Simulation summary

We ran DFT (PBEsol) on germanium carbide (GeC) in No. 166 (biaxially strained by -1% in the (0001) plane) and found that its volume is 12.0 Å³/atom.
We ran DFT (PBEsol) on W2CGe in No. 160 and found that its elastic constant C13 is 210.6 GPa, its elastic constant C33 is 361.4 GPa, its elastic constant C44 is 73.85 GPa, its Drude plasma energy (mean over directions) is 5.925 eV, its Drude plasma energy (in the basal plane) is 6.119 eV and its Drude plasma energy (along c) is 5.515 eV.
We ran DFT (PBEsol) on B1 cadmium(II) selenide and found that its density of states within about 0.2 eV of the Fermi level is 0.318 states/eV per atom, its mean Fermi velocity is 4.262 10⁵ m/s, its shear modulus (Hill average) is 30.24 GPa, its Young's modulus (Hill average) is 79.53 GPa, its elastic constant C11 is 124.4 GPa and its elastic constant C12 is 45.30 GPa. Measurements on CdSe (P63mc) find a shear modulus of 15 GPa (polycrystal, 298 K) and a Young's modulus of 50 GPa.
When titanium orthosilicate (TiSiO4) in No. 216 (biaxially strained by +3% in the (001) plane) is calculated with rigid-ion Morse (force field), the volume is 20.3 Å³/atom.
We ran PET-OMat-S (machine-learned potential) on Mo3As in Pm-3n (remark: without LO-TO splitting) and found that its highest zone-center phonon is 293 cm-1.
When chalcopyrite GaAlN2 is calculated with RPA@r2SCAN, the formation energy is -1.11 eV/atom.
When Cs2AuH5 in No. 107 is calculated with DFT (PBEsol), the elastic constant C13 is 8.91 GPa, the elastic constant C33 is 18.41 GPa, the elastic constant C44 is 5.25 GPa, the Poisson's ratio (Hill average) is 0.311, the longitudinal speed of sound in a polycrystal is 2.056 km/s and the transverse speed of sound in a polycrystal is 1.077 km/s.
When V2NAs in No. 194 is calculated with PET-OMAD-S (machine-learned potential), the shear modulus (Hill average) is 88.55 GPa, the Young's modulus (Hill average) is 231.5 GPa, the elastic constant C11 is 289.2 GPa, the elastic constant C12 is 130.0 GPa, the elastic constant C13 is 169.8 GPa and the elastic constant C33 is 284.9 GPa.
When CdGaAsTe in No. 160 is calculated with MACE-MPA-0 (machine-learned potential), the formation energy is -0.31 eV/atom.
We ran DD-r2SCANH on RbLi2InBr4Cl2 in P-1 and found that its theoretical band gap is 6.26 eV.
We ran DFT (r2SCAN) on In4GeBi2S in No. 121 (remark: without LO-TO splitting) and found that its highest zone-center phonon is 205 cm-1.
When silicon(IV) chloride (SiCl4) in No. 217 is calculated with r2SCAN+D3(BJ), the theoretical smallest direct gap is 6.574 eV.